Al at the Σ11 (113)[1-10] symmetric tilt grain boundary in fcc Cu (one solute atom per 0.85 nm²) was studied in RPBE (remark: the same calculation in r2SCAN missed its lab check), where its segregation energy at the most stable site, relative to a substitutional site in bulk Cu (negative = favorable segregation) equals -0.06 eV.